Calculations on Cd2Te5Tl5 (C2/m) with G0W0 from r2SCAN yield a quasiparticle band narrowing at the Fermi energy (G₀W₀ on top of r²SCAN) of -2 %, a G0W0 occupied bandwidth (r2SCAN starting point) of 6.74 eV and a Fermi-level renormalisation factor Z from single-shot GW on r²SCAN of 0.693. With isotropic Eliashberg theory in r2SCAN, we obtain for CMo2PrSi2 (P4/mmm) a r2SCAN superconducting transition temperature from isotropic Eliashberg theory including any spin-orbit correction of 7.7 K.